Within transition-state theory on RPBE with PBEsol's prefactor, a single Co adatom on Ru(0001) with Sb in a quarter of its top layer (remark: not checked against measurements; the added element's arrangement is assumed) is found to have a rate per path of hopping in the easiest direction (25 °C) of 88 s⁻¹, a rate per path of hopping in the easiest direction (100 °C) of 11000 s⁻¹, a rate per path of hopping in the easiest direction (250 °C) of 2.8e+06 s⁻¹ and a rate per path of hopping in the easiest direction (400 °C) of 6.1e+07 s⁻¹.
Ru/Pt(111) (single Ru adatom, 0.25 ML S) was studied in transition-state theory on PBEsol (remark: not checked against measurements; the added element's arrangement is assumed; the prefactor is assumed, and may be tenfold off), where its rate per path of hopping in the easiest direction (25 °C) equals 2.0 s⁻¹, its rate per path of hopping in the easiest direction (100 °C) equals 810 s⁻¹, its rate per path of hopping in the easiest direction (250 °C) equals 830000 s⁻¹ and its rate per path of hopping in the easiest direction (400 °C) equals 4.1e+07 s⁻¹.
a single cobalt adatom on Mo(110) whose surface layer is a quarter Ta was studied in transition-state theory on RPBE with r²SCAN+rVV10's prefactor (remark: not checked against measurements; functionals disagree on its spin; the added element's arrangement is assumed), where its rate per path of hopping in the easiest direction (25 °C) equals 110 s⁻¹, its rate per path of hopping in the easiest direction (100 °C) equals 14000 s⁻¹, its rate per path of hopping in the easiest direction (250 °C) equals 3.1e+06 s⁻¹ and its rate per path of hopping in the easiest direction (400 °C) equals 6.4e+07 s⁻¹.
a single Na_ad on Si(111) with all top-layer Si atoms singly Cl-terminated was studied in transition-state theory on r²SCAN+rVV10 (remark: this method missed its lab check on barriers; may depend on the cell and k-mesh; only a scale, as the barrier is under 3 kT), where its rate per path of hopping in the easiest direction (400 °C) equals 2.4e+11 s⁻¹.
Within transition-state theory on rev-vdW-DF2, a lone indium adatom on otherwise adsorbate-free β-Si3N4(0001) (remark: the same calculation in r2SCAN+rVV10 missed its lab check on barriers; the search for paths was incomplete; the adatom is metastable, as it's lower once it enters or rearranges the surface; the surface is metastable, as it has a lower form; the prefactor is assumed, and may be tenfold off) is found to have a rate per path of hopping in the easiest direction (25 °C) of 320000 s⁻¹, a rate per path of hopping in the easiest direction (100 °C) of 1.2e+07 s⁻¹, a rate per path of hopping in the easiest direction (250 °C) of 7.7e+08 s⁻¹ and a rate per path of hopping in the easiest direction (400 °C) of 8.3e+09 s⁻¹.
a single platinum adatom on 4H-SiC(0001) bearing one H on each top Si atom was studied in transition-state theory on rev-vdW-DF2 with r²SCAN+rVV10's prefactor (remark: the same calculation in r2SCAN+rVV10 missed its lab check on barriers; it has partly or wholly broken a bond of the surface), where its rate per path of hopping in the easiest direction (25 °C) equals 1e+08 s⁻¹, its rate per path of hopping in the easiest direction (100 °C) equals 7.6e+08 s⁻¹, its rate per path of hopping in the easiest direction (250 °C) equals 7.3e+09 s⁻¹ and its rate per path of hopping in the easiest direction (400 °C) equals 2.6e+10 s⁻¹.
Within transition-state theory on RPBE with PBEsol's prefactor, a single Ti adatom on Hf(0001) (remark: the same calculation in r2SCAN+rVV10 missed its lab check on barriers; the slab's magnetism may be an artefact; only a scale, as the barrier is under 3 kT) is found to have a rate per path of hopping in the easiest direction (25 °C) of 1.4e+11 s⁻¹, a rate per path of hopping in the easiest direction (100 °C) of 2.4e+11 s⁻¹, a rate per path of hopping in the easiest direction (250 °C) of 4.2e+11 s⁻¹ and a rate per path of hopping in the easiest direction (400 °C) of 5.9e+11 s⁻¹.
a single Ni atom adsorbed on Zr(0001) was studied in transition-state theory on PBEsol (remark: the same calculation in r2SCAN+rVV10 missed its lab check on barriers; the adatom is metastable, as it's lower once it enters or rearranges the surface), where its rate per path of hopping in the easiest direction (25 °C) equals 2.8e+08 s⁻¹, its rate per path of hopping in the easiest direction (100 °C) equals 1.9e+09 s⁻¹, its rate per path of hopping in the easiest direction (250 °C) equals 1.6e+10 s⁻¹ and its rate per path of hopping in the easiest direction (400 °C) equals 5.5e+10 s⁻¹.
Within transition-state theory on PBEsol with r²SCAN+rVV10's prefactor, a single Pd atom adsorbed on Au(111) (remark: the same calculation in r2SCAN+rVV10 missed its lab check on barriers) is found to have a rate per path of hopping in the easiest direction (25 °C) of 1.1e+10 s⁻¹, a rate per path of hopping in the easiest direction (100 °C) of 3.3e+10 s⁻¹ and a rate per path of hopping in the easiest direction (250 °C) of 1.1e+11 s⁻¹.
Within transition-state theory on r²SCAN+rVV10, a single In atom adsorbed on W(110) (remark: this method missed its lab check on barriers) is found to have a rate per path of hopping in the easiest direction (25 °C) of 2e+07 s⁻¹, a rate per path of hopping in the easiest direction (100 °C) of 2.1e+08 s⁻¹, a rate per path of hopping in the easiest direction (250 °C) of 3e+09 s⁻¹ and a rate per path of hopping in the easiest direction (400 °C) of 1.3e+10 s⁻¹.
a single Hf atom adsorbed on Al(111) was studied in transition-state theory on PBEsol with r²SCAN+rVV10's prefactor (remark: the same calculation in r2SCAN+rVV10 missed its lab check on barriers; only a scale, as the barrier is under 3 kT), where its rate per path of hopping in the easiest direction (250 °C) equals 1.3e+11 s⁻¹ and its rate per path of hopping in the easiest direction (400 °C) equals 2.1e+11 s⁻¹.
Within transition-state theory on HSE06//r²SCAN+rVV10, a single V adatom on monolayer 1T-SnS2 (remark: the same calculation in r2SCAN+rVV10 missed its lab check on barriers; the program warned about an electronic state; may depend on the cell and k-mesh; the prefactor is assumed, and may be tenfold off) is found to have a rate per path of hopping in the easiest direction (25 °C) of 4.1e-07 s⁻¹, a rate per path of hopping in the easiest direction (100 °C) of 0.0036 s⁻¹, a rate per path of hopping in the easiest direction (250 °C) of 130 s⁻¹ and a rate per path of hopping in the easiest direction (400 °C) of 45000 s⁻¹.
Within transition-state theory on PBEsol with r²SCAN+rVV10's prefactor, an individual aluminum atom adsorbed on the (111) surface of copper under an equibiaxial compressive strain of 3% (remark: not checked against measurements; only a scale, as the barrier is under 3 kT) is found to have a rate per path of hopping in the easiest direction (25 °C) of 5e+11 s⁻¹, a rate per path of hopping in the easiest direction (100 °C) of 6.9e+11 s⁻¹, a rate per path of hopping in the easiest direction (250 °C) of 1e+12 s⁻¹ and a rate per path of hopping in the easiest direction (400 °C) of 1.2e+12 s⁻¹.
an isolated Pt adatom on a 1T-PtSe2 monolayer was studied in transition-state theory on PBEsol with r²SCAN+rVV10's prefactor (remark: the same calculation in r2SCAN+rVV10 missed its lab check on barriers), where its rate per path of hopping in the easiest direction (25 °C) equals 2.7e+09 s⁻¹, its rate per path of hopping in the easiest direction (100 °C) equals 9.2e+09 s⁻¹ and its rate per path of hopping in the easiest direction (250 °C) equals 3.8e+10 s⁻¹.
Within transition-state theory on PBEsol with r²SCAN+rVV10's prefactor, an isolated Zn adatom on clean wurtzite ZnO(10-10) (remark: the same calculation in r2SCAN+rVV10 missed its lab check on barriers) is found to have a rate per path of hopping in the easiest direction (25 °C) of 2.4e+07 s⁻¹, a rate per path of hopping in the easiest direction (100 °C) of 2.6e+08 s⁻¹, a rate per path of hopping in the easiest direction (250 °C) of 3.8e+09 s⁻¹ and a rate per path of hopping in the easiest direction (400 °C) of 1.7e+10 s⁻¹.
Within transition-state theory on r²SCAN+rVV10, a single bismuth adatom on a bare GaAs(110) surface (remark: this method missed its lab check on barriers) is found to have a rate per path of hopping in the easiest direction (25 °C) of 350000 s⁻¹, a rate per path of hopping in the easiest direction (100 °C) of 7.6e+06 s⁻¹, a rate per path of hopping in the easiest direction (250 °C) of 2.5e+08 s⁻¹ and a rate per path of hopping in the easiest direction (400 °C) of 1.7e+09 s⁻¹.